First-principles data

Q: What does r2SCAN meta-GGA give for AsLuPt (P6₃/mmc, #194) (r2SCAN structure)?
A: The ρλ along the a axis at constant λ is 44.0 ×10⁻¹⁶ Ω m², the c-axis ρ₀λ figure of merit in the constant-mean-free-path approximation is 16.3 ×10⁻¹⁶ Ω m² and the ratio λ/⟨σ⟩ of mean free path to direction-averaged conductivity (constant λ) is 28.0 ×10⁻¹⁶ Ω m².

Task: estimate the rev-vdW-DF2 result for SiH* on Ir(211).
Answer: total net Bader charge summed over the adsorbate atoms 0.89 e, adsorption-induced work function change at a coverage of one adsorbate per 1.09 nm² -0.08 eV and largest harmonic frequency of the adsorbed species 2117 cm-1